Calculated properties

Crystal	Space group	Functional	Calculated band gap [eV]
RbNaTeCl6	P312, trigonal	HSE06 hybrid DFT	3.88